Calculated properties

Zr2Pd3Si4 (Cmce) by DFT-r2SCAN → Im ε$_{inter}$ at ħω = 0.5 eV 45, Im ε$_{inter}$ at ħω = 0.75 eV 36, Im ε$_{inter}$ at ħω = 1 eV 30, Im ε$_{inter}$ at ħω = 1.25 eV 29, Im ε$_{inter}$ at ħω = 1.5 eV 26, Im ε$_{inter}$ at ħω = 2 eV 19
Ca$_5$Ag$_6$In (No. 71) by DFT-r2SCAN → average Bader volume of Ca 14.7 Å3, average Bader volume of Ag 31.5 Å3, average Bader volume of In 24.9 Å3
BaCrPuN$_4$ (No. 2) by DFT-HSE06 → theoretical energy band gap 1.84 eV
α-Ti(HPO$_4$)$_2$·H$_2$O by DFT-HSE06 → theoretical energy band gap 4.94 eV
Rh4Pt (Immm) by DFT-r2SCAN → product of resistivity and electron mean free path along the least favourable axis 4.26 ×10⁻¹⁶ Ω m²
SrMnSi$_2$O$_6$ (No. 15) by r2SCAN+U → theoretical smallest direct gap 3.97 eV
LaYPd$_5$Ga$_2$ (No. 123) by DFT-r2SCAN → average Bader charge of La 1.48 e, average Bader charge of Y 1.85 e, average Bader charge of Pd -0.67 e, average Bader charge of Ga 0.00 e
BaAg$_2$Nb$_2$O$_7$ (No. 44) by DFT-r2SCAN → principal component of the electric field gradient at the silver site 15.6 ×10²¹ V/m², quadrupole asymmetry parameter for silver 0.12, principal component of the electric field gradient at the barium site -0.33 ×10²¹ V/m², quadrupole asymmetry parameter for barium 0.25, magnitude of the Ba quadrupole coupling constant 1.91 MHz, maximum barium nuclear quadrupole resonance (NQR) frequency 0.963 MHz
C$_8$H$_8$N$_2$S$_2$ (No. 14) by r2SCAN+rVV10 → shortest H–N bond length 1.02 Å, shortest C–H bond length 1.08 Å, shortest C–N bond length 1.32 Å, C–C nearest-neighbor distance 1.39 Å, shortest C–S bond length 1.68 Å
WAl$_{14}$ (No. 136) by DFT-r2SCAN → Al–Al nearest-neighbor distance 2.57 Å, shortest W–Al bond length 2.66 Å
Mn$_4$RhS$_8$ (No. 12) by DFT-HSE06 → theoretical energy band gap 0.23 eV
ThAu$_2$Al$_2$ (No. 129) by DFT-r2SCAN → L* 79, CIELAB a* (+ red, − green) -3, CIELAB yellow-blue coordinate b* 3, chroma (C*$_{ab}$) 4
inverse perovskite LiSrH$_3$ by r2SCAN shifted to the HSE06 gap → direct absorption onset at α = 10 μm⁻¹ 4.71 eV, α at 589 nm (direct transitions only) 0.00 per μm, ideal solar cell efficiency η (thickness L = 0.5 μm, direct absorption) 0.0 %
La$_2$IrZn$_{16}$ (No. 160) by DFT-r2SCAN → volume per atom 16.2 Å³/atom
ZnInSnS4 (Imma) by DFT-r2SCAN → Im ε$_{inter}$ at ħω = 0.5 eV 0.20, Im ε$_{inter}$ at ħω = 0.75 eV 0.01, Im ε$_{inter}$ at ħω = 1 eV 0.15, Im ε$_{inter}$ at ħω = 1.25 eV 0.86, Im ε$_{inter}$ at ħω = 1.5 eV 1.2, Im ε$_{inter}$ at ħω = 2 eV 0.88
FeRhO$_4$ (No. 14) by r2SCAN+U → product of resistivity and electron mean free path along the least favourable axis 57.0 ×10⁻¹⁶ Ω m², spin polarization of the current 94 %
CsCu2BrCl2 (P21/m) by r2SCAN+rVV10 → volume per atom 25.5 Å³/atom
CrTiGeO₆ (#102) by r2SCAN+U → principal component of the electric field gradient at the chromium site -9.28 ×10²¹ V/m², quadrupole asymmetry parameter for chromium 0.24, magnitude of the Cr quadrupole coupling constant 33.6 MHz, maximum chromium nuclear quadrupole resonance (NQR) frequency 17.0 MHz, principal component of the electric field gradient at the titanium site 2.33 ×10²¹ V/m², quadrupole asymmetry parameter for titanium 0.04
NaTl$_4$Cl$_5$ (No. 12) by r2SCAN+rVV10 shifted to the HSE06 gap → RI at 589 nm (along b) 2.11, index of refraction at 589 nm for light polarized 48° from the c-axis 2.12, refractive index at 589 nm in a direction 17° from the a axis 2.14
NaPaSe$_2$ (No. 166) by r2SCAN+rVV10 → Im ε$_{inter}$ at ħω = 0.5 eV 13, Im ε$_{inter}$ at ħω = 0.75 eV 9.3, Im ε$_{inter}$ at ħω = 1 eV 12, Im ε$_{inter}$ at ħω = 1.25 eV 8.1, Im ε$_{inter}$ at ħω = 1.5 eV 7.0, Im ε$_{inter}$ at ħω = 2 eV 3.5
Ba2SrCu3F14 (C2/c) by r2SCAN shifted to the HSE06 gap → refractive index in the long-wavelength limit 1.89, ε$_{inf}$ 3.58, birefringence in the long-wavelength limit 0.404, Δn at 589 nm 1.416, direct absorption onset at α = 1 μm⁻¹ 1.97 eV, theoretical absorption threshold measured from the band-gap energy 0.01 eV
NaBa$_2$TcH$_6$ (No. 225) by DFT-r2SCAN → rigidity modulus 31.5 GPa, elastic modulus 78.8 GPa, Poisson ratio 0.25, mass density 4.90 g cm⁻³, modulus of hydrostatic compression 52.8 GPa, A^U 0.08
Sc3Zn3C (Fd-3m) by DFT-r2SCAN → principal component of the electric field gradient at the scandium site -5.89 ×10²¹ V/m², quadrupole asymmetry parameter for scandium 0.27, magnitude of the Sc quadrupole coupling constant 31.3 MHz, maximum scandium nuclear quadrupole resonance (NQR) frequency 6.67 MHz, principal component of the electric field gradient at the carbon site 0.83 ×10²¹ V/m², quadrupole asymmetry parameter for carbon 0.00
Ce$_2$SbS$_5$Br (No. 14) by DFT-r2SCAN → VBM offset between the two spin channels 1.13 eV, absolute difference between majority- and minority-spin CBM energies 0.26 eV
GeO$_2$ (No. 60) by DFT-HSE06 → theoretical smallest direct gap 4.01 eV, theoretical band-gap energy (incl. SOC) 4.01 eV; vs measured: GeO2 (rutile, P42/mnm): band gap 4.6 eV, band gap 4.68 eV
La$_2$Mn$_2$Ge$_2$C (No. 12) by DFT-r2SCAN → elastic stiffness C44 74.5 GPa, elastic stiffness C55 52.6 GPa, elastic stiffness C66 56.2 GPa, elastic stiffness C15 8.7 GPa, elastic stiffness C25 -0.2 GPa, elastic stiffness C35 -23.5 GPa
Zr$_3$RuO (No. 63) by DFT-r2SCAN → orbital-resolved DOS at E$_F$ for Zr 4d (eV⁻¹ per Zr atom) 0.57, orbital-resolved DOS at E$_F$ for Ru 4d (eV⁻¹ per Ru atom) 0.46, orbital-resolved DOS at E$_F$ for O 2p (eV⁻¹ per O atom) 0.043
Ba$_2$LaIn$_2$Bi$_4$ (No. 12) by r2SCAN+rVV10 → shortest In–Bi bond length 2.94 Å, shortest La–Bi bond length 3.33 Å, shortest Ba–Bi bond length 3.68 Å
ScHfIrCu (No. 216) by DFT-r2SCAN → elastic stiffness C11 208 GPa, elastic stiffness C12 133 GPa, elastic stiffness C44 69.8 GPa
V$_3$Ni$_5$ (No. 65) by DFT-r2SCAN → rigidity modulus 89.4 GPa, elastic modulus 235 GPa, Poisson ratio 0.31, mass density 8.17 g cm⁻³, modulus of hydrostatic compression 208 GPa, A^U 1.7
ZrCr$_2$ (No. 63) by DFT-r2SCAN → saturation magnetization 0.021 T, electron spin polarisation at ε$_F$ -1 %
Y6Ir5Au (Immm) by DFT-r2SCAN → average Bader volume of Y 13.9 Å3, average Bader volume of Ir 27.1 Å3, average Bader volume of Au 25.8 Å3